When Si diffusion along the Σ9 (221)[1-10] symmetric tilt grain boundary in fcc Al is calculated with DFT-PBEsol (remark: the same calculation in r2SCAN missed its lab check), the Em of the Si–vacancy complex on Al sites, ∥ [1-10] is 0.39 eV, the Em of the Si–vacancy complex on Al sites, ∥ [11-4] is 0.64 eV, the activation energy for migration of the Si interstitial or interstitialcy along [1-10] is 0.45 eV and the activation energy for migration of the Si interstitial or interstitialcy along [11-4] is 0.80 eV.